{"compound": "Na3B3O4(OH)4", "space_group": "Cc", "system": "negative charge carriers (e⁻)", "method": "HSE06 + spin-orbit coupling", "(S²σ/τ)_max at T = 300 K [×10¹⁰ W/(m K² s)]": 3.1, "(S²σ/τ)_max at T = 600 K [×10¹⁰ W/(m K² s)]": 8.7, "(S²σ/τ)_max at T = 900 K [×10¹⁰ W/(m K² s)]": 16}
{"compound": "CaAlH5", "space_group": "P21/c", "system": "holes", "method": "HSE06 + spin-orbit coupling", "(S²σ/τ)_max at T = 300 K [×10¹⁰ W/(m K² s)]": 6.3, "(S²σ/τ)_max at T = 600 K [×10¹⁰ W/(m K² s)]": 17, "(S²σ/τ)_max at T = 900 K [×10¹⁰ W/(m K² s)]": 25}